Calculated properties

We ran r²SCAN+rVV10 on a P atom (bonded to 3 H, and to Ga of the surface) of intact adsorbed PH3 on clean GaN(10-10) slab (1.01 nm⁻² coverage) and found that its shortest P–H bond length is 1.40 Å, its longest P–H bond is 1.42 Å, its interatomic distance of the P-Ga bond (adsorbate to substrate) is 2.49 Å and its vertical position with respect to the top non-H surface atom prior to adsorption is 2.1 Å.